DFT results

Compound; Space group; Case; Method; Remark; Real part of the refractive index; Birefringence δ; lab value
ilmenite-type cobalt titanate; -; structure optimized with r2SCAN+U; r2SCAN+U with independent particles and HSE06's gap, at 589 nm; -; 2.37; 0.149; -
indium(I) iodide (InI); Cmcm, orthorhombic; -; PBE+D3; of the electrons alone, at long wavelengths; 3.16; 0.275; -
ZnHo₂BaO₅; Pnma, orthorhombic; -; LDA; of the electrons alone, at long wavelengths; 2.15; 0.0234; -
ferroelectric lithium niobate; -; geometry: r2SCAN-rVV10; r2SCAN; of the electrons alone, at long wavelengths; 2.22; 0.0530; refractive index 2.23, size of the birefringence 0.09 (single crystal, at 589 nm)